DFT results

Formula & System & Functional & Remark & Result \\
\hline
P21/c Hf$_{0.5}$Zr$_{0.5}$O$_2$ with 37.5% of the cations replaced by Sn & stress-free, one quasi-random Sn12Hf10Zr10O64 cell & r2SCAN+rVV10 & the monoclinic phase is strongly distorted & effective CN of Sn 5.9; average first-shell bond length of Sn 2.070 angstrom; effective CN of Hf 6.0; average first-shell bond length of Hf 2.097 angstrom; effective CN of Zr 6.0; average first-shell bond length of Zr 2.110 angstrom \\
Sn-doped polar orthorhombic (Pca2_1) ZrO$_2$ with Sn on 3.12% of the cation sites and uncompensated vacancies on 3.12% of the O sites & stress-free, one quasi-random Zr31SnO62 cell & r2SCAN+rVV10 & - & effective CN of Sn 5.0; average first-shell bond length of Sn 2.468 angstrom; effective CN of Zr 6.5; average first-shell bond length of Zr 2.140 angstrom; effective CN of O 3.3; average first-shell bond length of O 2.141 angstrom \\